Relaxed structures from a DFT study of these cases:
- bis(ethylcyclopentadienyl)ruthenium adsorbed on a full inhibitor layer of bis(dimethylamino)dimethylsilane (bound by SiMe2(NMe2)2 + H* → SiC4H12N* + C2H7N; 1.9 per nm²) on a disordered RuO2 layer on Ru(0001), with 3.8 OH per nm² (a model of ruthenium's native oxide)
- the reaction O-H* + Ru(EtCp)2 → O-Ru(EtCp)* + EtCpH (Ru(EtCp)2 = bis(ethylcyclopentadienyl)ruthenium) at a full inhibitor layer of bis(dimethylamino)dimethylsilane (bound by SiMe2(NMe2)2 + H* → SiC4H12N* + C2H7N; 1.9 per nm²) on a disordered RuO2 layer on Ru(0001), with 3.8 OH per nm² (a model of ruthenium's native oxide)
- the reaction Ru(EtCp)2 → C14H17Ru* + H* (by C-H scission; Ru(EtCp)2 = bis(ethylcyclopentadienyl)ruthenium) at a full inhibitor layer of bis(dimethylamino)dimethylsilane (bound by SiMe2(NMe2)2 + H* → SiC4H12N* + C2H7N; 1.9 per nm²) on a disordered RuO2 layer on Ru(0001), with 3.8 OH per nm² (a model of ruthenium's native oxide)
- the reaction O-[C4H12NSi]* + Ru(EtCp)2 → O-Ru(EtCp)* + [C4H12NSi]EtCp (Ru(EtCp)2 = bis(ethylcyclopentadienyl)ruthenium) at a full inhibitor layer of bis(dimethylamino)dimethylsilane (bound by SiMe2(NMe2)2 + H* → SiC4H12N* + C2H7N; 1.9 per nm²) on a disordered RuO2 layer on Ru(0001), with 3.8 OH per nm² (a model of ruthenium's native oxide)
- bis(ethylcyclopentadienyl)ruthenium adsorbed on a full inhibitor layer of bis(dimethylamino)dimethylsilane (bound by SiMe2(NMe2)2 + H* → SiC4H12N* + C2H7N; 1.9 per nm²), less one molecule per cell, on a disordered RuO2 layer on Ru(0001), with 3.8 OH per nm² (a model of ruthenium's native oxide)
- the reaction Ru(EtCp)2 → C14H17Ru* + H* (by C-H scission; Ru(EtCp)2 = bis(ethylcyclopentadienyl)ruthenium) at a full inhibitor layer of bis(dimethylamino)dimethylsilane (bound by SiMe2(NMe2)2 + H* → SiC4H12N* + C2H7N; 1.9 per nm²), less one molecule per cell, on a disordered RuO2 layer on Ru(0001), with 3.8 OH per nm² (a model of ruthenium's native oxide)
- the reaction O-H* + Ru(EtCp)2 → O-Ru(EtCp)* + EtCpH (Ru(EtCp)2 = bis(ethylcyclopentadienyl)ruthenium) at a full inhibitor layer of bis(dimethylamino)dimethylsilane (bound by SiMe2(NMe2)2 + H* → SiC4H12N* + C2H7N; 1.9 per nm²), less one molecule per cell, on a disordered RuO2 layer on Ru(0001), with 3.8 OH per nm² (a model of ruthenium's native oxide)
- the reaction [C4H12NSi]* + Ru(EtCp)2 → EtCp* + [C4H12NSi]Ru(EtCp)* (Ru(EtCp)2 = bis(ethylcyclopentadienyl)ruthenium) at a full inhibitor layer of bis(dimethylamino)dimethylsilane (bound by SiMe2(NMe2)2 + H* → SiC4H12N* + C2H7N; 1.9 per nm²), less one molecule per cell, on a disordered RuO2 layer on Ru(0001), with 3.8 OH per nm² (a model of ruthenium's native oxide)

They can include metastable forms and reference structures, such as a clean host or a free molecule. Learned potentials proposed many of the starting structures, and made any amorphous part.

A slab (C12H39N3O35Ru91Si3, net moment 2.5 μB), relaxed in r2SCAN+rVV10 with the first 25 atoms held:
183
Lattice="13.485 0 0 -6.7425 11.6784 0 0 0 25" pbc="T T F"
Ru 1.348 0.779 6
Ru 4.045 0.779 6
Ru 6.742 0.779 6
Ru 9.439 0.779 6
Ru 12.136 0.779 6
Ru 0 3.114 6
Ru 2.697 3.114 6
Ru 5.394 3.114 6
Ru 8.091 3.114 6
Ru 10.788 3.114 6
Ru -1.349 5.45 6
Ru 1.348 5.45 6
Ru 4.045 5.45 6
Ru 6.742 5.45 6
Ru 9.439 5.45 6
Ru -2.697 7.786 6
Ru 0 7.786 6
Ru 2.697 7.786 6
Ru 5.394 7.786 6
Ru 8.091 7.786 6
Ru -4.046 10.121 6
Ru -1.349 10.121 6
Ru 1.348 10.121 6
Ru 4.045 10.121 6
Ru 6.742 10.121 6
Ru 5.385 1.559 8.028
Ru -1.349 3.902 8.049
Ru 1.336 3.896 8.023
Ru 4.029 3.904 8.041
Ru 9.43 3.886 8.014
Ru -2.683 6.222 8.037
Ru -0.028 6.24 8.034
Ru 2.729 6.242 8.047
Ru -4.042 8.546 8.038
Ru -1.351 8.57 8.041
Ru 1.36 8.571 8.036
Ru 6.745 8.558 8.022
Ru -5.379 10.921 8.034
Ru -2.706 10.895 8.038
Ru 0.011 1.541 8.085
Ru 10.797 1.541 8.053
Ru 2.665 1.565 8.072
Ru 8.094 1.552 8.065
Ru 6.742 3.886 8.055
Ru 5.409 6.213 8.079
Ru 8.076 6.235 8.061
Ru 4.077 8.592 8.07
Ru -0.002 10.893 8.056
Ru 2.709 10.87 8.083
Ru 5.392 10.921 8.064
Ru 1.347 5.532 10.012
Ru 6.679 0.758 10.105
Ru 4.033 0.887 10.111
Ru 5.416 3.077 10.101
Ru 10.713 3.063 10.051
Ru -0.04 3.201 10.089
Ru 2.585 3.178 10.132
Ru 6.769 5.363 10.148
Ru 9.435 5.423 10.059
Ru -2.692 7.746 10.09
Ru 5.435 7.713 10.149
Ru -0.015 7.802 10.09
Ru 2.781 7.807 10.104
Ru 8.165 7.781 10.126
Ru 1.251 10.04 10.144
Ru -3.995 10.072 10.102
Ru 6.819 10.257 10.054
Ru 9.455 0.835 10.154
Ru 12.18 0.846 10.205
Ru 8.114 3.051 10.154
Ru -1.315 5.429 10.203
Ru 4.096 5.462 10.164
Ru -1.301 10.128 10.15
Ru 1.313 0.834 10.281
Ru 4.247 10.076 10.28
O 2.596 10.792 11.39
O 9.472 2.357 11.609
O -0.617 4.266 11.837
O -2.748 9.893 11.799
O 1.216 6.159 11.941
O 6.515 0.686 12.04
O 3.978 1.347 11.99
O 9.487 5.08 11.99
O 2.223 3.513 12.107
O 5.684 7.437 12.058
O 8.445 7.66 12.131
O 2.994 8.053 12.083
O 12.064 1.265 12.171
Ru 6.83 8.961 12.246
O 5.102 10.038 12.222
O 1.329 1.092 12.31
Ru 4.105 3.301 12.349
O 6.81 4.843 12.302
Ru 6.556 11.448 12.348
Ru -3.915 11.527 12.335
Ru 6.653 2.602 12.449
O 4.141 5.329 12.411
Ru -0.26 7.56 12.612
Ru -3.014 8.049 12.618
Ru -2.161 5.479 12.741
Ru 1.671 9.434 12.662
Ru -0.842 10.5 12.761
O -5.398 10.296 12.925
Ru 0.922 4.679 13.152
Ru 8.221 5.879 13.262
Ru 2.646 6.482 13.27
Ru 9.137 2.906 13.544
Ru 5.758 6.048 13.504
O -1.426 8.736 13.535
O 10.947 3.749 13.607
O 5.237 2.867 13.692
O -0.523 5.926 13.713
O -3.411 6.561 13.823
O 1.273 7.883 13.821
O 0.724 10.638 13.776
O -2.463 11.254 13.868
H 7.712 0.847 13.973
Ru 11.928 2.06 14.032
O 7.566 1.811 14.108
O 10.158 1.471 14.225
O 7.147 7.098 14.319
O 12.71 0.18 14.352
O 0.206 3.206 14.406
O 4.225 7.053 14.418
H 3.866 9.862 14.409
O 8.364 4.337 14.471
O 2.196 5.091 14.523
H 5.199 11.29 14.51
H 6.477 4.324 15.041
O 5.681 4.887 15.013
H -5.154 11.364 15.3
H 2.33 1.282 15.354
H 2.432 9.605 15.409
C 3.525 9.594 15.419
H -3.614 8.82 15.472
Si -2.724 11.118 15.514
C 2.379 0.274 15.774
H -1.642 5.657 15.847
Si 4.148 7.89 15.877
H 6.16 9.914 15.851
Si -0.117 3.649 15.974
H -1.935 8.769 15.976
H 7.502 8.777 15.959
H 6.148 2.112 16.138
N 11.954 2.499 16.143
H 10.403 3.951 16.052
C -2.857 9.343 16.066
H 3.843 10.367 16.122
H 4.391 2.126 16.243
H 0.028 6.08 16.202
H 7.363 0.01 16.358
N 5.264 0.214 16.399
C -0.752 5.34 16.385
H 1.956 7.013 16.499
C 6.591 9.122 16.462
H -0.326 0.811 16.591
C 5.288 1.646 16.634
H 9.899 2.337 16.578
C 10.69 3.085 16.643
H -0.27 10.18 16.579
H 2.186 3.67 16.686
N 5.658 8.033 16.659
H 2.163 0.326 16.845
H 11.418 0.583 16.83
H 7.122 6.528 16.847
C -0.261 11.24 16.835
C 12.245 1.287 16.937
C 2.946 6.975 16.957
C 1.272 3.276 17.14
H 3.218 5.923 17.055
H -3.187 9.315 17.109
H 1.429 2.221 17.347
C 6.257 6.932 17.39
H 6.883 9.562 17.428
H -0.97 5.343 17.459
H 5.544 6.12 17.523
H 5.354 1.857 17.711
H 10.808 3.384 17.689
H -0.137 11.333 17.923
H 12.343 1.554 17.994
H 2.889 7.425 17.95
H 1.117 3.803 18.084
H 6.594 7.27 18.379

A slab (C26H57N3O35Ru92Si3, net moment 1.3 μB), relaxed in r2SCAN+rVV10 with the first 25 atoms held:
216
Lattice="13.485 0 0 -6.7425 11.6784 0 0 0 30" pbc="T T F"
Ru 1.348 0.779 6
Ru 4.045 0.779 6
Ru 6.742 0.779 6
Ru 9.439 0.779 6
Ru 12.136 0.779 6
Ru 0 3.114 6
Ru 2.697 3.114 6
Ru 5.394 3.114 6
Ru 8.091 3.114 6
Ru 10.788 3.114 6
Ru -1.349 5.45 6
Ru 1.348 5.45 6
Ru 4.045 5.45 6
Ru 6.742 5.45 6
Ru 9.439 5.45 6
Ru -2.697 7.786 6
Ru 0 7.786 6
Ru 2.697 7.786 6
Ru 5.394 7.786 6
Ru 8.091 7.786 6
Ru -4.046 10.121 6
Ru -1.349 10.121 6
Ru 1.348 10.121 6
Ru 4.045 10.121 6
Ru 6.742 10.121 6
Ru 10.793 1.542 8.042
Ru 5.39 1.559 8.031
Ru -1.348 3.903 8.038
Ru 1.334 3.896 8.02
Ru 4.029 3.9 8.04
Ru 6.75 3.89 8.048
Ru 9.424 3.892 8.02
Ru -2.693 6.218 8.047
Ru -0.029 6.24 8.025
Ru -4.041 8.548 8.038
Ru -1.352 8.573 8.043
Ru 1.362 8.572 8.035
Ru 6.744 8.554 8.023
Ru -5.376 10.921 8.029
Ru -2.704 10.891 8.041
Ru 0.015 1.538 8.079
Ru 2.664 1.56 8.069
Ru 8.087 1.552 8.074
Ru 2.732 6.241 8.051
Ru 5.407 6.211 8.088
Ru 8.083 6.231 8.075
Ru 4.079 8.588 8.074
Ru -0.004 10.897 8.065
Ru 2.704 10.869 8.078
Ru 5.389 10.925 8.057
Ru 10.715 3.059 10.036
Ru 1.341 5.533 10.007
Ru 6.811 10.261 10.041
Ru 6.682 0.77 10.136
Ru 9.455 0.833 10.148
Ru 4.042 0.886 10.102
Ru 5.433 3.095 10.085
Ru -0.051 3.202 10.078
Ru 2.557 3.16 10.124
Ru 9.422 5.397 10.104
Ru -2.694 7.748 10.097
Ru -0.014 7.798 10.081
Ru 2.776 7.805 10.107
Ru 8.155 7.785 10.117
Ru 1.247 10.04 10.146
Ru -3.996 10.073 10.107
Ru 12.179 0.853 10.193
Ru 8.094 3.042 10.186
Ru -1.314 5.423 10.182
Ru 6.774 5.373 10.156
Ru 4.095 5.463 10.185
Ru 5.429 7.717 10.17
Ru -1.302 10.135 10.168
Ru 1.314 0.839 10.307
Ru 4.235 10.089 10.265
O 2.583 10.799 11.385
O 9.509 2.351 11.567
O -0.612 4.267 11.826
O -2.736 9.984 11.811
O 1.217 6.169 11.935
O 4.004 1.346 11.976
O 6.59 0.75 12.115
O 2.187 3.519 12.098
O 9.411 4.921 12.098
O 5.625 7.492 12.103
O 8.396 7.705 12.127
O 2.974 8.07 12.087
O 12.038 1.303 12.155
Ru 4.08 3.366 12.218
Ru 6.796 9.009 12.235
O 5.076 10.087 12.186
O 1.297 1.142 12.316
O 6.815 4.956 12.343
Ru 6.528 11.493 12.329
Ru -3.934 11.571 12.322
O 4.143 5.362 12.438
Ru 6.698 2.639 12.511
Ru -0.257 7.579 12.583
Ru -3.033 8.118 12.582
Ru -2.161 5.503 12.693
Ru 1.654 9.465 12.67
Ru -0.846 10.565 12.807
O -5.431 10.35 12.889
Ru 0.909 4.688 13.138
Ru 8.21 6.004 13.304
Ru 2.631 6.495 13.277
Ru 9.151 3.173 13.39
Ru 5.758 6.133 13.509
O -1.434 8.758 13.497
O 5.1 2.828 13.652
O 11.014 3.808 13.671
O -0.546 5.956 13.671
O -3.391 6.598 13.756
O 1.247 7.893 13.805
O 0.686 10.592 13.83
Ru 11.906 2.091 14.041
H 4.045 9.746 13.972
O -2.461 11.243 14.009
O 10.086 1.656 14.165
O 7.58 2.392 14.233
O 12.725 0.23 14.347
O 0.22 3.202 14.393
O 7.119 7.156 14.413
O 2.187 5.097 14.52
O 4.183 7.035 14.509
H -4.704 8.895 14.534
H 5.316 4.013 14.586
O 8.517 4.55 14.641
H 5.273 11.287 14.564
O 5.741 4.796 15.036
C 3.632 9.728 14.987
H 2.578 10.018 14.956
H 1.791 0.635 15.118
H -3.254 8.221 15.318
C -3.973 9.039 15.329
Si -3.123 10.679 15.417
H -0.439 9.476 15.625
H 4.12 10.499 15.588
H 7.012 0.803 15.734
H 6.476 9.129 15.652
H 4.838 2.35 15.799
H -1.594 5.68 15.788
Si 3.863 8.057 15.786
C 2.429 0.324 15.95
Si -0.078 3.673 15.953
Ru 7.261 3.81 15.967
H 1.485 7.559 16.016
N 12.002 2.522 16.149
H 10.513 4.018 16.069
H 9.562 6.061 16.142
H 0.062 6.097 16.216
H 9.43 0.213 16.338
H 2.969 1.203 16.304
H -4.533 8.92 16.262
C -0.725 5.359 16.358
H 6.919 6.276 16.437
C 5.68 2.36 16.476
H 9.938 2.414 16.518
H -0.26 0.855 16.59
C 10.752 3.129 16.64
C -0.955 9.404 16.582
C 6.571 1.176 16.665
H 2.224 3.715 16.683
C 2.342 7.482 16.684
H -1.373 8.388 16.673
C 6.264 9.037 16.718
N -1.965 10.444 16.717
H -4.967 11.645 16.751
H 11.498 0.607 16.864
C 12.313 1.323 16.948
H 2.432 6.443 17.009
N 5.118 8.184 16.958
H 5.996 0.308 17.052
C 1.308 3.324 17.135
C 7.549 5.673 17.098
C 8.987 6 17.052
H 6.118 10.049 17.135
H 1.571 10.771 17.083
H 7.154 8.605 17.19
C 2.376 11.475 17.297
H 1.462 2.274 17.363
H -0.988 5.347 17.422
H -0.209 9.516 17.379
C 5.87 3.296 17.508
C 7.554 1.715 17.641
H 2.15 8.11 17.558
H 10.844 3.402 17.697
H 3.205 10.91 17.728
H 5.21 4.098 17.798
H 12.429 1.601 18.002
C 7.123 2.941 18.13
H 1.135 3.867 18.068
C -2.522 10.437 18.062
C 8.65 0.899 18.225
H -3.21 11.27 18.206
C 9.433 6.258 18.309
H -3.057 9.501 18.296
C 4.831 8.087 18.378
C 7.213 5.808 18.525
H 9.474 1.539 18.552
H -3.039 6.529 18.583
H 4.133 7.278 18.589
H 4.406 9.021 18.786
H -1.714 10.541 18.798
H 7.602 3.501 18.92
H 6.226 5.671 18.945
H 5.756 7.882 18.923
H 8.244 0.457 19.148
C 8.317 6.15 19.241
H -3.739 8.142 20.544
H 8.039 8.573 20.549
C 8.403 6.439 20.703
C 8.778 7.897 20.985
H 9.151 5.787 21.171
H 7.445 6.206 21.177
H -4.65 8.094 22.057

A slab (C19H47N3O35Ru92Si3, net moment 2.7 μB), relaxed in r2SCAN+rVV10 with the first 25 atoms held:
199
Lattice="13.485 0 0 -6.7425 11.6784 0 0 0 30" pbc="T T F"
Ru 1.348 0.779 6
Ru 4.045 0.779 6
Ru 6.742 0.779 6
Ru 9.439 0.779 6
Ru 12.136 0.779 6
Ru 0 3.114 6
Ru 2.697 3.114 6
Ru 5.394 3.114 6
Ru 8.091 3.114 6
Ru 10.788 3.114 6
Ru -1.349 5.45 6
Ru 1.348 5.45 6
Ru 4.045 5.45 6
Ru 6.742 5.45 6
Ru 9.439 5.45 6
Ru -2.697 7.786 6
Ru 0 7.786 6
Ru 2.697 7.786 6
Ru 5.394 7.786 6
Ru 8.091 7.786 6
Ru -4.046 10.121 6
Ru -1.349 10.121 6
Ru 1.348 10.121 6
Ru 4.045 10.121 6
Ru 6.742 10.121 6
Ru 10.791 1.542 8.046
Ru 5.393 1.56 8.033
Ru -1.348 3.903 8.044
Ru 1.333 3.897 8.025
Ru 4.032 3.897 8.046
Ru 6.75 3.888 8.047
Ru 9.423 3.892 8.023
Ru -2.691 6.216 8.046
Ru -0.03 6.238 8.03
Ru 2.731 6.237 8.05
Ru -4.042 8.547 8.033
Ru -1.347 8.572 8.039
Ru 1.36 8.57 8.036
Ru 6.745 8.555 8.022
Ru -5.38 10.922 8.028
Ru -2.702 10.888 8.036
Ru 0.011 1.543 8.078
Ru 2.662 1.563 8.064
Ru 8.087 1.552 8.077
Ru 5.407 6.21 8.085
Ru 8.084 6.231 8.074
Ru 4.08 8.589 8.069
Ru -0.003 10.9 8.064
Ru 2.706 10.872 8.083
Ru 5.39 10.922 8.059
Ru 10.711 3.062 10.045
Ru 1.341 5.528 10.013
Ru 6.814 10.252 10.043
Ru 6.688 0.77 10.14
Ru 4.037 0.878 10.086
Ru 5.444 3.088 10.095
Ru -0.054 3.202 10.085
Ru 2.556 3.158 10.13
Ru 9.43 5.404 10.102
Ru -2.692 7.752 10.081
Ru -0.018 7.794 10.088
Ru 2.783 7.795 10.1
Ru 8.159 7.788 10.117
Ru 1.246 10.034 10.139
Ru -4 10.076 10.096
Ru 9.454 0.837 10.153
Ru 12.173 0.849 10.185
Ru 8.088 3.039 10.192
Ru -1.316 5.426 10.202
Ru 6.777 5.369 10.154
Ru 4.097 5.458 10.179
Ru 5.435 7.717 10.161
Ru -1.302 10.126 10.158
Ru 1.309 0.837 10.287
Ru 4.24 10.081 10.265
O 2.595 10.776 11.379
O 9.486 2.372 11.587
O -0.618 4.267 11.845
O -2.739 9.963 11.775
O 4 1.326 11.949
O 1.228 6.131 11.953
O 6.596 0.749 12.132
O 12.025 1.293 12.146
O 2.195 3.493 12.108
O 9.452 4.963 12.088
O 5.645 7.496 12.089
O 8.429 7.731 12.127
O 3.002 8.017 12.077
Ru 4.094 3.332 12.222
Ru 6.809 9.01 12.239
O 5.074 10.072 12.201
O 1.302 1.117 12.311
O 6.831 4.959 12.321
Ru -3.938 11.549 12.327
Ru 6.526 11.485 12.334
O 4.16 5.335 12.423
Ru 6.68 2.632 12.567
Ru -0.234 7.548 12.606
Ru -2.986 8.109 12.571
Ru 1.702 9.411 12.644
Ru -2.142 5.504 12.74
Ru -0.797 10.596 12.804
O -5.432 10.344 12.928
Ru 0.918 4.657 13.161
Ru 8.226 6.019 13.283
Ru 2.652 6.456 13.283
Ru 9.138 3.158 13.441
Ru 5.77 6.129 13.478
O -1.4 8.77 13.487
O 5.053 2.74 13.695
O 11.009 3.771 13.685
O -0.519 5.936 13.723
O -3.384 6.637 13.78
O 1.285 7.865 13.817
O 0.74 10.546 13.774
O -2.474 11.272 13.862
Ru 11.877 2.027 14.024
O 10.047 1.611 14.15
H 3.807 9.837 14.239
O 12.635 0.135 14.318
O 7.525 2.475 14.346
O 0.197 3.165 14.404
O 7.155 7.121 14.429
H 5.3 3.928 14.531
O 2.219 5.058 14.528
O 4.205 7.049 14.492
H 5.148 11.21 14.459
O 8.576 4.616 14.645
O 5.754 4.745 14.906
H -4.627 9.433 15.193
C 3.468 9.676 15.272
H 2.392 9.855 15.306
H -3.197 8.433 15.439
H 2.161 0.74 15.533
H 6.362 9.169 15.501
Si -2.68 10.897 15.468
C -3.686 9.358 15.745
H 0.69 11.617 15.68
H -1.842 5.464 15.789
H 3.634 1.623 15.901
Ru 7.267 3.904 15.938
Si 3.899 7.948 15.857
H 0.234 9.152 15.852
H 3.926 10.437 15.912
H 6.114 1.058 15.958
Si -0.153 3.6 15.958
C 3.105 0.685 16.088
H 1.62 7.143 16.149
N 12.034 2.33 16.156
H 10.387 3.632 16.172
H -0.237 6.036 16.233
N -1.147 10.712 16.221
C 6.553 0.12 16.304
C -0.952 5.224 16.369
H -0.074 0.746 16.474
H 10.021 1.963 16.616
H -1.304 8.64 16.553
C 6.325 8.981 16.575
C -0.557 9.432 16.56
C 10.752 2.767 16.718
H 2.101 3.92 16.71
H 11.723 0.353 16.814
C 2.487 7.2 16.806
H -3.934 9.268 16.808
C 12.484 1.131 16.889
N 5.264 8.05 16.912
H 7.304 8.578 16.852
C 1.26 3.359 17.129
H 6.2 9.945 17.094
H 2.878 0.605 17.154
H 1.575 2.326 17.242
H 2.702 6.189 17.157
H 7.447 6.426 17.206
H 6.895 0.249 17.342
H -1.215 5.189 17.433
H 5.085 5.191 17.373
C 7.292 5.396 17.486
C 6.037 4.739 17.613
H -0.114 9.475 17.565
C 8.297 4.412 17.749
H 2.223 7.824 17.665
H 10.872 3.017 17.779
H 9.356 4.607 17.752
H 12.626 1.381 17.946
H 4.184 2.807 17.885
C 6.217 3.374 17.932
H 5.282 1.446 17.983
C 7.64 3.157 17.975
H 1.024 3.774 18.112
H 8.122 2.217 18.2
C 5.113 2.459 18.342
C 5.139 7.901 18.347
H 4.382 7.163 18.608
H 6.09 7.57 18.783
H 4.874 8.851 18.842
C 4.96 2.44 19.865
H 4.136 1.788 20.159
H 5.869 2.074 20.344
H 4.759 3.44 20.253

A slab (C22H46N2O35Ru92Si2, net moment 2.6 μB), relaxed in r2SCAN+rVV10 with the first 25 atoms held:
199
Lattice="13.485 0 0 -6.7425 11.6784 0 0 0 30" pbc="T T F"
Ru 1.348 0.779 6
Ru 4.045 0.779 6
Ru 6.742 0.779 6
Ru 9.439 0.779 6
Ru 12.136 0.779 6
Ru 0 3.114 6
Ru 2.697 3.114 6
Ru 5.394 3.114 6
Ru 8.091 3.114 6
Ru 10.788 3.114 6
Ru -1.349 5.45 6
Ru 1.348 5.45 6
Ru 4.045 5.45 6
Ru 6.742 5.45 6
Ru 9.439 5.45 6
Ru -2.697 7.786 6
Ru 0 7.786 6
Ru 2.697 7.786 6
Ru 5.394 7.786 6
Ru 8.091 7.786 6
Ru -4.046 10.121 6
Ru -1.349 10.121 6
Ru 1.348 10.121 6
Ru 4.045 10.121 6
Ru 6.742 10.121 6
Ru 10.798 1.542 8.043
Ru 5.386 1.568 8.036
Ru -1.349 3.906 8.037
Ru 1.338 3.892 8.029
Ru 4.035 3.894 8.048
Ru 9.427 3.882 8.01
Ru -2.685 6.223 8.037
Ru -0.032 6.24 8.036
Ru -4.044 8.552 8.05
Ru -1.358 8.563 8.041
Ru 1.355 8.564 8.043
Ru 6.744 8.557 8.023
Ru -5.375 10.919 8.035
Ru -2.707 10.904 8.041
Ru 0 10.883 8.034
Ru 0.013 1.54 8.079
Ru 2.675 1.567 8.079
Ru 8.088 1.559 8.07
Ru 6.748 3.886 8.056
Ru 2.726 6.236 8.052
Ru 5.397 6.22 8.071
Ru 8.082 6.242 8.056
Ru 4.071 8.594 8.078
Ru 2.705 10.867 8.08
Ru 5.388 10.919 8.061
Ru 10.724 3.069 10.034
Ru 1.326 5.528 10.016
Ru 6.808 10.239 10.046
Ru 6.67 0.727 10.108
Ru 9.474 0.814 10.148
Ru 4.035 0.891 10.146
Ru 5.488 3.06 10.131
Ru -0.056 3.193 10.075
Ru 6.762 5.425 10.124
Ru 9.42 5.417 10.057
Ru -2.708 7.735 10.098
Ru -0.041 7.801 10.096
Ru 2.767 7.796 10.115
Ru 8.141 7.795 10.137
Ru 1.253 10.029 10.129
Ru -3.962 10.078 10.119
Ru -1.301 10.108 10.105
Ru 12.177 0.84 10.189
Ru 8.082 3.045 10.203
Ru 2.545 3.151 10.165
Ru -1.337 5.423 10.206
Ru 4.087 5.464 10.169
Ru 5.41 7.721 10.162
Ru 1.337 0.825 10.258
Ru 4.227 10.101 10.289
O 2.559 10.746 11.426
O 9.54 2.372 11.57
O -0.721 4.222 11.841
O 1.095 6.115 11.946
O -2.825 9.826 11.869
O 6.587 0.241 12
O 4.047 1.39 12.042
O 9.361 5.07 11.982
O 12.069 1.281 12.145
O 2.125 3.484 12.095
O 6.753 5.25 12.127
O 5.55 7.585 12.117
O 2.935 7.988 12.138
Ru 4.032 3.419 12.249
O 8.361 7.679 12.193
O 5.085 10.114 12.229
O 1.365 1.091 12.28
Ru 6.827 2.078 12.33
Ru 6.796 9.028 12.253
Ru 6.568 11.483 12.346
O 4.075 5.417 12.361
Ru -3.874 11.555 12.377
Ru -2.263 5.413 12.744
Ru -0.391 7.492 12.66
Ru -3.103 7.983 12.651
Ru 1.607 9.34 12.662
Ru -0.885 10.258 12.826
O -5.391 10.331 12.935
Ru 0.809 4.619 13.147
O 5.592 3.099 13.164
Ru 8.142 5.923 13.263
Ru 2.518 6.409 13.283
Ru 8.995 2.756 13.486
Ru 5.631 6.152 13.48
O 10.772 3.687 13.593
O -1.564 8.589 13.681
O -0.642 5.833 13.762
O -3.502 6.479 13.862
O 1.175 7.801 13.851
O 0.686 10.444 13.871
O -2.449 11.218 13.902
Ru 11.817 2.036 13.998
O 10.097 1.327 14.145
H 7.721 0.699 14.271
O 7.46 1.644 14.258
O 8.171 4.253 14.278
O 12.866 0.335 14.361
O 0.095 3.132 14.368
O 2.128 4.982 14.505
O 4.053 6.912 14.522
O 7.048 7.081 14.508
H 4.533 9.59 14.496
H 4.118 7.875 14.612
H 6.245 4.223 14.773
H 5.552 11.344 14.77
O 5.527 4.862 14.913
H 3.469 2.247 15.173
H 7.118 9.826 15.17
H 5.21 2.193 15.361
C 4.937 9.473 15.502
Si -2.508 11.607 15.517
H -4.955 11.335 15.599
C 4.279 1.769 15.735
H 2.242 9.305 15.8
C 6.321 9.524 15.832
H 10.481 4.158 15.872
Si -0.134 3.41 15.981
H -0.25 9.062 15.985
H -4.166 9.806 15.964
N 11.773 2.495 16.106
H -1.251 5.649 16.082
C -4.112 10.886 16.133
H 7.622 4.56 16.314
H 0.487 5.729 16.323
H 9.602 6.366 16.282
H -1.983 8.96 16.27
H 0.866 11.324 16.291
H 9.698 2.667 16.411
N -1.204 10.91 16.387
C 10.593 3.287 16.51
Ru 6.992 7.398 16.474
C -0.408 5.147 16.553
H 2.669 6.958 16.599
C -1.074 9.479 16.579
H 10.913 0.653 16.662
H 12.687 0.673 16.709
H 6.582 1.027 16.692
H 1.422 1.61 16.693
C 4.176 9.313 16.695
H 4.162 2.05 16.785
C 2.696 9.125 16.779
C -0.034 11.634 16.836
C 11.79 1.255 16.91
C 1.16 2.613 17.029
H 2.058 3.233 16.97
C 7.717 5.387 17
C 8.761 6.357 16.964
H 4.962 4.959 17.219
H -4.24 11.079 17.202
H 1.215 7.647 17.343
C 2.301 7.732 17.276
C 6.415 9.431 17.251
H 2.274 9.876 17.455
H 10.689 3.6 17.555
H -0.545 5.144 17.64
H -0.883 9.25 17.638
C 5.069 9.3 17.759
H 7.258 9.779 17.829
H 0.144 11.444 17.906
H 11.757 1.503 17.977
C 6.741 5.808 17.95
C 8.477 7.351 17.971
H 0.847 2.566 18.076
C 5.432 5.136 18.192
H -4.383 8.198 18.212
H 6.218 3.117 18.336
H 2.718 7.544 18.269
C 7.248 6.981 18.599
H 4.783 5.805 18.762
H 4.806 9.176 18.801
C 5.613 3.805 18.928
H 4.644 3.335 19.1
H 6.732 7.533 19.369
H 6.102 3.944 19.894
